Calculated properties

r²SCAN ΔSCF on r²SCAN+rVV10 geometries gives a surface Ni atom (bonded to 4 Si, and to Br of the adsorbate; 0.2 Å above the adsorbate-free surface's top heavy atom) beside intact adsorbed SiBr4 on bare NiSi(010), in the setting Pnma, whose b is the shortest axis (coverage 0.89 per nm²) (remark: its lab check passed, but had no case like this; the thin slab distorts; the surface is metastable, as it has a lower form; at best metastable, as a reacted form is lower) a core-level Ni 2p3/2 binding-energy shift (relative to the substrate's own line) of -0.84 eV, an initial-state part of the Ni 2p3/2 shift (relative to the substrate's own line) of -0.85 eV and a final-state (screening) part of the Ni 2p3/2 shift (relative to the substrate's own line) of 0.01 eV.